Simulation summary

## HfO2 (monoclinic, P21/c), clamped to the polar phase's (101) plane at +3% biaxial strain, in its own lowest orientation
r2SCAN+rVV10 results
CN_eff(Hf): 6.7
mean bond distance of Hf to its bonded neighbours: 2.114 angstrom
CN_eff(O): 3.4
mean bond distance of O to its bonded neighbours: 2.111 angstrom

## antipolar orthorhombic Pbca Hf0.5Zr0.5O2, clamped to the polar phase's (001) plane at -2% biaxial strain, in its own lowest orientation, one quasi-random Hf16Zr16O64 cell
r2SCAN+rVV10 results
CN_eff(Hf): 6.8
mean bond distance of Hf to its bonded neighbours: 2.137 angstrom
CN_eff(Zr): 6.8
mean bond distance of Zr to its bonded neighbours: 2.148 angstrom
CN_eff(O): 3.4
mean bond distance of O to its bonded neighbours: 2.140 angstrom